First-principles data

According to HSE06+D3(BJ)//r²SCAN+rVV10, Zn_4 cluster on uncovered β-Si3N4(0001) (lowest form found, unreacted with the surface) (remark: the same calculation in r2SCAN+rVV10 missed its lab check; the surface is metastable, as it has a lower form) has a mean adsorption energy per atom relative to free atoms (positive = exothermic) of 1.93 eV and a dissociation energy into adsorbed 2-atom and 2-atom clusters of 0.70 eV.